DFT results

crystal  symmetry  system  theory  remark  result
CdZn3S3Te  Cm  (010) surface, 9.9 Å film  r2SCAN meta-GGA  -  surface formation energy 0.21 J m⁻²
Ga₃Pd₂RhMg₃  #189  cadmium atom occupying a magnesium lattice site, site fraction 1/9  PET-MAD-S 1.6 (machine-learned potential)  -  energy of substitution 0.68 eV
Ga5AlPAs5  Cm  neutral As vacancy (site 3 of 5), 36-atom cell, from the pure elements  HSE06 hybrid DFT  doubtful: it includes the strain energy of another functional's geometry  formation energy 3.97 eV
GaNi₂Pt (100)  #119  t_film = 3.7 Å  PET-OMat-S (machine-learned potential)  -  surface formation energy 1.78 J m⁻²
SrBaSi (110)  #216  t_film = 8.2 Å  MACE-MPA-0+D3(BJ) (machine-learned potential)  -  surface formation energy 0.63 J m⁻²
Al₄AuSc₅  #123  neutral scandium vacancy (site 3 of 3), 40 atoms per supercell  r2SCAN+SOC  -  electronic density of states near the Fermi level (within about 0.4 eV) 0.520 states/eV per atom
InAuMg  -  (110) slab, around 9 angstroms thick, outermost gold swapped out for mercury  PBEsol+D3(BJ)  -  WF 4.16 eV
IrRh7  Fm-3m  -  DFT (PBEsol)  -  electronic density of states near the Fermi level (within about 0.4 eV) 1.303 states/eV per atom
Zn₃Ti₉CN₂  #164  -  SG4  -  electronic density of states near the Fermi level (within about 0.4 eV) 0.664 states/eV per atom
Pt₈Ti  #139  -  r2SCAN meta-GGA  -  electronic density of states near the Fermi level (within about 0.4 eV) 0.811 states/eV per atom
BiTeO4  P1  I substituting for Te (3-fold site), 1 in 8  OFR2  doubtful  net μ_spin per cell 0.333 Bohr magnetons; largest on-site spin moment 0.067 Bohr magnetons
Zr2FeSi2  C2/m  (010) surface, 5.8 Å film  r2SCAN meta-GGA  doubtful: the cells may be in different spin or electronic states, so their differences needn't come from the stated change  surface formation energy 2.31 J m⁻²
SC16 GaAs  Pa-3  Mo substituting for Ga, 1 in 16  r2SCAN meta-GGA  -  energy of substitution 2.14 eV
Zn₅Pd₆Mg (010)  #65  t_film = 12.3 Å  r2SCAN+D3(BJ)  -  WF 4.43 eV
CuRhCa₃ (001)  #59  t_film = 6.5 Å  optB88-vdW  doubtful  electronic density of states near the Fermi level (within about 0.2 eV) 0.325 states/eV per atom
BaRuIrAs2  I-4m2  -  r2SCAN meta-GGA  -  mean atomic volume 21.6 Å³ per atom